{"formula": "GaAs", "sg": "F-43m", "case": "intrinsic stacking fault (ISF) on (111), 2% in-plane biaxial compression", "xc": "LDA on r²SCAN geometries", "remark": "not checked against measurements", "fault energy per unit area [mJ/m²]": 36.7}
{"formula": "N on O's site in amorphous In-Ga-Zn oxide (In:Ga:Zn = 4:2:3)", "case": "at an O site originally bonded to In at 2.05 Å, In at 2.10 Å, In at 2.11 Å", "xc": "DD-PBE0", "remark": "a learned potential made the glass; not checked against measurements, and a related check on crystals missed; one site in one model", "E_CBM - E(+1/-1) [eV]": 0.99, "E(+1/-1) - E_VBM [eV]": 2.23}
{"formula": "amorphous H12Si108 (a-Si:H, 10 at.% H)", "case": "one CO2 molecule, bottleneck of a single cell, Si16 ring, center 1.52 Å from nearest unperturbed host atom, min. contact C–H 1.97 Å", "xc": "r²SCAN+rVV10", "remark": "a learned potential made the glass; for the intact gas, which may also react with the glass", "jump length across the barrier [Å]": 2.4, "max net atomic shift over the hop (glass atoms only) [Å]": 0.7, "energy barrier for that single jump from its higher-energy side at coarser settings [eV]": 0.31, "ΔE‡ for that one hop from the deeper to the shallower site (coarser settings) [eV]": 0.95}
{"formula": "amorphous indium gallium oxide with an atomic In:Ga ratio of 1:1", "case": "O atom (of a hydroxyl; neighbours Ga at 1.90 Å (which has 4 O), Ga at 1.90 Å (4 O); H at 1.002 Å; 1.0 Å from the defect) at an O vacancy holding two H (charge +2; as one H on metal and a hydroxyl; the missing O was bonded to 1 In and 2 Ga; nearest metals In at 2.0 Å, Ga at 2.2 Å, Ga at 2.2 Å, Ga at 3.2 Å and In at 3.3 Å)", "xc": "DFT-r2SCAN", "remark": "such values missed their lab check; a learned potential made the glass; the structure isn't a minimum in HSE06", "C_Q(¹⁷O) [MHz]": 5.99, "η (EFG)": 0.29}
{"formula": "SiF adlayer on the Si-terminated TiSi(210) surface (b < c < a)", "case": "0.97 nm² of surface per periodic cell", "xc": "RPBE//rev-vdW-DF2", "remark": "not checked against measurements", "adsorbate formation energy, averaged over all adsorbates at 1.0/nm², with respect to HF(g), SiH4(g) and H2(g) [eV]": -0.51, "adsorbate formation energy, averaged over all adsorbates at 6.2/nm², with respect to HF(g), SiH4(g) and H2(g) [eV]": -1.07, "adsorbate formation energy, averaged over all adsorbates at 8.2/nm², with respect to HF(g), SiH4(g) and H2(g) [eV]": -1.00, "adsorbate formation energy, averaged over all adsorbates at 10.3/nm², with respect to HF(g), SiH4(g) and H2(g) [eV]": -0.93, "adsorbate formation energy, averaged over all adsorbates at 12.3/nm², with respect to HF(g), SiH4(g) and H2(g) [eV]": -0.79, "adsorbate formation energy, averaged over all adsorbates at 13.3/nm², with respect to HF(g), SiH4(g) and H2(g) [eV]": -0.66}
{"formula": "initially bare GaN(10-10), after adsorbing 6.1 F per nm²", "case": "0.99 nm² cell", "xc": "r²SCAN+rVV10", "remark": "a rebuilt layer, which a real surface needn't reach", "average Bader charge before modification on lifted surface Ga bonded to 4 added F [e]": 1.55, "mean net Bader charge after modification, lifted surface Ga atoms bonded to 4 added F atoms [e]": 2.00}
{"formula": "Ga2O3 in the amorphous state", "case": "O atom (bonded to 3 Ga; 3.82 Å from the defect) at interstitial H (charge +1; as a hydroxyl; nearest metals Ga at 2.4 Å, Ga at 2.5 Å, Ga at 2.6 Å, Ga at 2.6 Å and Ga at 2.7 Å)", "xc": "LAK on r²SCAN geometries", "remark": "such values missed their lab check; a learned potential made the glass", "C_Q(¹⁷O) [MHz]": 4.86}
{"formula": "gas-phase oxidative-addition pathway from Pt(CH2CHCH2)2 + Si2H6 to Pt(CH2CHCH2)2(SiH3)2", "xc": "ωB97X-D3(BJ)", "atomic charge of Pt in the first reactant from Hirshfeld population analysis [e]": 0.27, "length of the reacting Si–Si bond in the second reactant [Å]": 2.33, "Mayer bond order of the reacting Si–Si bond in the second reactant": 0.95, "q(Si) (Hirshfeld, reacting atom of reactant 2) [e]": 0.2}
{"formula": "C interstitial at SiO2/4H-SiC interfaces on the two polar faces", "case": "4.2 Å deep in the 4H-SiC from interface 1, Si face (0001) in contact with SiO2, bonds to 1 C + 2 Si in charge state +2, to 1 C + 3 Si in charge state -2", "xc": "DFT-r2SCAN", "remark": "one site in one model; shallow levels aren't counted; a lower state of another sort isn't counted; its depth differs with its charge", "thermodynamically stable charge state with EF at the 4H-SiC valence band maximum [e]": 2, "lowest-formation-energy charge state at the 4H-SiC conduction band minimum [e]": -1}
{"formula": "free-standing SnO2(101) thin film (rutile, P42/mnm, 6 cation layers)", "case": "each surface carrying 3 added HF per 27 Å²", "xc": "r²SCAN+rVV10", "remark": "not checked against measurements", "mean cation–fluorine bond length for 1-fold coordinated surface fluorine [Å]": 1.96, "average Bader charge of surface F bonded to 1 cation [e]": -0.75, "average Bader charge of surface FH not bonded to any cation [e]": 0.01, "average metal–oxygen bond distance for surface O bonded to 3 cations [Å]": 2.05, "mean net Bader charge of surface O coordinated to 3 metal atoms [e]": -1.30, "average metal–OH bond length of surface μ_2-OH [Å]": 2.06}
{"formula": "splitting of Al(CH3)2Cl2* into Al(CH3)Cl2* and CH3* on Al-terminated γ-TiAl(110)", "xc": "harmonic transition-state theory on optB88-vdW//rev-vdW-DF2", "remark": "the same calculation in rev-vdW-DF2 missed its lab check on barriers; no saddle was found on the path", "log₁₀ of the forward rate constant kf (s⁻¹) at 200 °C": 4.7, "log₁₀ of the forward rate constant kf (s⁻¹) at 300 °C": 5.9, "log₁₀ of the forward rate constant kf (s⁻¹) at 400 °C": 6.8, "300 °C reverse rate constant per site at unit coverages, log10(k/s⁻¹)": 4.6}
{"formula": "amorphous SiO2 with 2.1 OSiMe3 and 2.1 OH per nm²", "case": "surface Si atom (bonded to O and 2 C, and to O of the adsorbate; 1.6 Å below the adsorbate-free surface's top heavy atom) beside reacted RuO4 (turned into CH3O4Ru (with CH3 from the slab, on Si)), coverage 0.69 per nm²", "xc": "r²SCAN+rVV10", "remark": "one small patch, and a learned potential made the glass; the surface is metastable, as it has a lower form; other products may be lower", "interatomic distance between bonded Si and O atoms [Å]": 1.64, "d_min(Si–C) [Å]": 1.84, "distance from Si to its farthest bonded C neighbor [Å]": 1.85, "r(Si_surf–O_ads) [Å]": 1.67}